Within transition-state theory on r2SCAN+rVV10, butanethiol adsorbed on m-HfO₂(-111) with surface hydroxyls present as bridging OH (2.3 nm⁻²) and terminal OH (2.3 nm⁻²) (A = 1.31 nm², P = 10 Pa) (remark: not checked against measurements) is found to have a log10 of the fractional coverage of physisorbed or chemisorbed intact molecules in equilibrium with the gas at 250 °C, not counting reactions of -2.5.
Within transition-state theory on r2SCAN+rVV10, tetrakis(dimethylamido)hafnium adsorbed on a full inhibitor layer of (dimethylamino)dimethyl(3,3,3-trifluoropropyl)silane (bound by SiMe2(C2H4CF3)(NMe2) → SiC6H13NF3* + CH3*; 1.3 per nm²), less one molecule per cell, on bare tungsten(110) (A = 1.48 nm², P = 10 Pa) (remark: not checked against measurements; with estimated vibrations) is found to have a log10 of the fractional coverage of physisorbed or chemisorbed intact molecules in equilibrium with the gas at 250 °C, not counting reactions of 0.0.